[PET-OMat-S (machine-learned potential)] CsK2H6N3 [Cm] (remark: doubtful: the cell and its end members may not have kept one structure): ΔH_mix relative to CsH₂N (Cm) and KH₂N (Cm) = 4.033 meV/atom